Calculated properties

Formula; Case; Functional; Remark; E_form (q = +1, most stable site) [eV]; Defect formation energy at the lowest-energy site (q = -1, only the hydride counted for q = -1) [eV]
H at an interstitial site in low-density amorphous InGaZnO₄, ρ = 4.75 g cm⁻³; mean over samples, Fermi level at the conduction band minimum, against ½H2; DD-PBE0; "a learned potential made the glass; not checked against measurements"; -0.41; -0.48